First-principles data

PBE0-D3(BJ) predicts that the gas-phase reaction Sn(allyl)Me3 → SnMe3 + allyl has a shortest Sn-C separation between the reactant's central atom and its leaving ligand of 2.177 Å, a longest Sn-C(leaving ligand) distance in the reactant geometry of 3.886 Å, a total WMBO to the leaving ligand of 0.84, a relaxed force constant of the breaking bond of 188 N/m, a Bader fragment charge of the leaving ligand before dissociation of -0.42 e and an electronic dissociation energy to unrelaxed fragments of 288 kJ/mol.